| Crystal | Space group | Functional | Result |
|---|---|---|---|
| X1-Nd₂SiO₅ | - | r²SCAN | hole mass (along b) 3.0 m_e; hole mass (at 12° from the normal to the ab plane) 4.0 m_e; hole mass (at 12° from a) 12 m_e |
| VGaNa₂F₈ | Cmmm | r2SCAN+U | hole mass (along a) 34 m_e |
| AgS2 | Cc | r²SCAN | hole mass (at 3° from a) 0.84 m_e; hole mass (along b) 1.5 m_e; hole mass (at 3° from the normal to the ab plane) 3.0 m_e |
| Rb2WSCl5 | I4mm | r2SCAN+U+rVV10 | hole mass (in the ab plane) 12 m_e; hole mass (along c) 29 m_e |
| Cs2Li2B2P4O15 | P-1 | r²SCAN | hole mass (at 10° from b) 19 m_e; hole mass (at 14° from a) 23 m_e |
| 1T-MnLi₂O₂ | - | r2SCAN+U | hole mass (in the ab plane) 6.2 m_e; hole mass (along c) 7.6 m_e |
| YNaO₂ | C2/c | r²SCAN | hole mass (along b) 3.5 m_e; hole mass (at 13° from c) 4.2 m_e; hole mass (at 13° from the normal to the bc plane) 6.0 m_e |
| CuGeON | Pmc2₁ | r²SCAN | hole mass (along c) 0.63 m_e; hole mass (along a) 1.2 m_e; hole mass (along b) 35 m_e |
| SnCeBr₆ | C2/m | r2SCAN+rVV10 | hole mass (along [101]) 0.67 m_e; hole mass (along [10−1]) 1.2 m_e; hole mass (along b) 8.0 m_e |
| CrMnF₅ | C2/c | r2SCAN+U | hole mass (normal to the bc plane) 0.82 m_e; hole mass (along b) 5.6 m_e; hole mass (along c) 6.9 m_e |
| CrAcGeO₆ | P3̄1c | r2SCAN+U | hole mass (in the ab plane) 4.0 m_e; hole mass (along c) 9.7 m_e |
| NpTe₂Br₂ | C2/m | r2SCAN+rVV10 | hole mass (at 2° from [101]) 1.3 m_e; hole mass (at 3° from [10−1]) 5.0 m_e; hole mass (along b) 7.6 m_e |
| SrGeSeO₆ | P3̄1c | r²SCAN | hole mass (in the ab plane) 8.6 m_e; hole mass (along c) 9.2 m_e |
| NaP₁₅ | P1̄ | r2SCAN+rVV10 | hole mass (at 9° from [110]) 1.5 m_e; hole mass (at 6° from [1−1−1]) 2.0 m_e; hole mass (at 16° from [1−11]) 8.8 m_e |
| LiCmOSe | P4/nmm | r²SCAN | hole mass (in the ab plane) 0.79 m_e; hole mass (along c) 2.0 m_e |
| Ra2La4CuPtO10 | Cmmm | r²SCAN | hole mass (along c) 2.0 m_e; hole mass (along b) 3.7 m_e; hole mass (along a) 12 m_e |